Calculated properties

Crystal, System, Functional, Remark, Result
α-cristobalite SiO2 cut along the (101) plane and hydroxylated to 4.9 Q³ Si–OH groups per nm², "etch step (*NH)(*O)2SiF + HF(g) + H2O(g) → (*NH)(*O)SiF2 + *OH + H2O(g) (HF breaking the Si-O back bond, with H2O as the proton's relay; NH in place of one of the site's O neighbours), simulation box with 1.63 nm² in-plane area", transition-state theory on rev-vdW-DF2//r2SCAN+rVV10, r2SCAN+rVV10 missed its lab check on barriers; the products lie above the transition state, "log10 of the rate constant of crossing the barrier in s⁻¹ (from the adsorbed state, 25 °C) -9.2; log10 of the rate constant of crossing the barrier in s⁻¹ (from the adsorbed state, 250 °C) -0.3; log10 of the rate constant of crossing the barrier in s⁻¹ (from the adsorbed state, 600 °C) 4.4"
"Si(100)-(2×1), with one H on each dimer atom", "reaction Si-H* + TaCl5 → Si-TaCl4* + HCl (ligand exchange on a hydrogen-ended surface), 1.18 nm² cell", transition-state theory on HSE06-D3(BJ)//r2SCAN+rVV10, not checked against measurements, "log10 of the rate constant of crossing the barrier in s⁻¹ (from the adsorbed state, 400 °C) 3.9"
β-Si3N4(0001) with NH2 and NH coverages of 6.0 and 6.0 nm⁻², "etch step (*N)2(*NH)Sn(NH2) + HF(g) + H2O(g) → (*N)2(*NH)SnF + H2O(g) + NH3(g) (HF replacing NH2, with H2O as the proton's relay; Sn in place of the reacting Si atom), simulation box with 1.50 nm² in-plane area", transition-state theory on r2SCAN+rVV10, this method missed its lab check on barriers; the products lie above the transition state, "log10 of the rate constant of crossing the barrier in s⁻¹ (from an intermediate, 25 °C) 6.2; log10 of the rate constant of crossing the barrier in s⁻¹ (from an intermediate, 250 °C) 9.0; log10 of the rate constant of crossing the barrier in s⁻¹ (from an intermediate, 600 °C) 10.4"
clean Si(001)-(2×1), "reaction SiHCl3(g) → SiCl3* + H* (dissociative adsorption) at the two atoms of one dimer (bare Ge and bare Ge), slab model with a 2.36 nm² lateral cell", transition-state theory on HSE06-D3(BJ)//r2SCAN+rVV10, r2SCAN+rVV10 missed its lab check on barriers, "log10 of the rate constant of crossing the barrier in s⁻¹ (from the adsorbed state, 800 °C) 8.9; log10 of the rate constant of crossing the barrier in s⁻¹ (from the adsorbed state, 1000 °C) 9.3"
clean Ge(001)-(2×1), "reaction C (adatom) + Ge (top layer) → C (top layer) + Ge (adatom) (an adatom's exchange into the top layer), slab model with a 2.56 nm² lateral cell", transition-state theory on r2SCAN+rVV10, not checked against measurements, "log10 of the rate constant of crossing the barrier in s⁻¹ (from an intermediate, 300 °C) 10.9; log10 of the rate constant of crossing the barrier in s⁻¹ (from an intermediate, 400 °C) 11.1; log10 of the rate constant of crossing the barrier in s⁻¹ (from an intermediate, 500 °C) 11.4"
otherwise clean (10-10) surface of GaN subjected to −3.0% strain in the surface plane, "reaction H* + H* → H2(g) (recombinative desorption) at two bonded surface atoms (Ga-H and N-H), slab model with a 1.24 nm² lateral cell", transition-state theory on ωB97M-V//r2SCAN+rVV10, r2SCAN+rVV10 missed its lab check on barriers, log10 of the rate constant of crossing the barrier in s⁻¹ (700 °C) -0.4; log10 of the rate constant of crossing the barrier in s⁻¹ (900 °C) 2.0; log10 of the rate constant of crossing the barrier in s⁻¹ (1100 °C) 3.7
"hydroxylated β-Ga2O3(010) surface (5.8 terminal OH nm⁻², 5.8 bridging OH nm⁻²)", "reaction O-H* + (O)2GaEt* → (O)3Ga* + C2H6 (later ligand exchange; following O-H* + GaEt3 → O-GaEt2* + C2H6 and then O-H* + O-GaEt2* → (O)2GaEt* + C2H6; the grafted Ga is bonded to two O and two OH of the surface), slab model with a 1.37 nm² lateral cell", transition-state theory on r2SCAN+rVV10, this method missed its lab check on barriers, log10 of the rate constant of crossing the barrier in s⁻¹ (100 °C) -6.1; log10 of the rate constant of crossing the barrier in s⁻¹ (200 °C) -2.1; log10 of the rate constant of crossing the barrier in s⁻¹ (300 °C) 0.6; log10 of the rate constant of crossing the barrier in s⁻¹ (400 °C) 2.4
"InP(100)-(2×2), ending in P dimers with one H each", "etch step *In + *PH + HF(g) + NH3(g) → *In-F + *PH-H + NH3(g) (HF splitting its H-F bond over In and PH, with NH3 as the proton's relay), periodic surface cell, 1.39 nm² in area", transition-state theory on rev-vdW-DF2//r2SCAN+rVV10, not checked against measurements, "log10 of the rate constant of crossing the barrier in s⁻¹ (from the adsorbed state, 25 °C) 0.9; log10 of the rate constant of crossing the barrier in s⁻¹ (from the adsorbed state, 250 °C) 5.8; log10 of the rate constant of crossing the barrier in s⁻¹ (from the adsorbed state, 600 °C) 8.4"
AlN(10-10) surface with every top-layer Al capped by one NH2 and every top-layer N capped by one H, "reaction N-H* + AlMe2(OiPr) → N-AlMe(OiPr)* + CH4 (first ligand exchange), slab model with a 0.93 nm² lateral cell", transition-state theory on ωB97M-V//r2SCAN+rVV10, r2SCAN+rVV10 missed its lab check on barriers; a higher saddle may lie on the way; other bonds change too, "log10 of the rate constant of crossing the barrier in s⁻¹ (from the adsorbed state, 100 °C) -5.0; log10 of the rate constant of crossing the barrier in s⁻¹ (from the adsorbed state, 200 °C) -1.4; log10 of the rate constant of crossing the barrier in s⁻¹ (from the adsorbed state, 300 °C) 1.0; log10 of the rate constant of crossing the barrier in s⁻¹ (from the adsorbed state, 400 °C) 2.7"
clean Si(001)-(2×1), "reaction PH3(g) → PH2* + H* (dissociative adsorption; PH2 goes to the Si atom and H to the As atom) at the two atoms of one dimer (bare Si and bare As), slab model with a 2.36 nm² lateral cell", transition-state theory on rev-vdW-DF2//r2SCAN+rVV10, r2SCAN+rVV10 missed its lab check on barriers; a higher saddle may lie on the way; the adsorbed state is at another site, "log10 of the rate constant of crossing the barrier in s⁻¹ (from the adsorbed state, 400 °C) 4.2; log10 of the rate constant of crossing the barrier in s⁻¹ (from the adsorbed state, 600 °C) 6.1; log10 of the rate constant of crossing the barrier in s⁻¹ (from the adsorbed state, 800 °C) 7.3; log10 of the rate constant of crossing the barrier in s⁻¹ (from the adsorbed state, 1000 °C) 8.1"
clean Si(001)-(2×1) apart from the reaction site, "reaction Cl* + H* → HCl(g) (recombinative desorption) at the two atoms of one dimer (Si-Cl and C-H), slab model with a 2.36 nm² lateral cell", transition-state theory on HSE06-D3(BJ)//r2SCAN+rVV10, r2SCAN+rVV10 missed its lab check on barriers; the products lie above the transition state, log10 of the rate constant of crossing the barrier in s⁻¹ (400 °C) -7.8; log10 of the rate constant of crossing the barrier in s⁻¹ (600 °C) -2.8; log10 of the rate constant of crossing the barrier in s⁻¹ (800 °C) 0.4; log10 of the rate constant of crossing the barrier in s⁻¹ (1000 °C) 2.5